{"formula": "Ge dangling bond (backed by two Si and one Ge) with B in place of the Ge near the interface of SiO2 on relaxed Si0.5Ge0.5(001)", "case": "distance from interface 1 into the Si0.5Ge0.5: 0.9 Å", "xc": "TASK", "remark": "one site in one model; shallow levels aren't counted", "stable charge state q at E_F = E_V (Si0.5Ge0.5) [e]": 0.00, "stable defect charge state at E_F = E_C of Si0.5Ge0.5 [e]": -1}
{"formula": "β-Ga2O3 (010) surface without adsorbates", "case": "C atom (bonded to H, N and C; one of 2 alike) of intact adsorbed pyridine, θ = 0.73 nm⁻²", "xc": "r2SCAN ΔSCF on r2SCAN+rVV10 geometries", "remark": "not checked against measurements; the surface is metastable, as it has a lower form", "core-level C 1s binding-energy shift relative to C bonded to H, N and C in gaseous pyridine [eV]": 0.82, "initial-state part of the C 1s shift (relative to C bonded to H, N and C in gaseous pyridine) [eV]": 2.14, "final-state (screening) part of the C 1s shift (relative to C bonded to H, N and C in gaseous pyridine) [eV]": -1.32}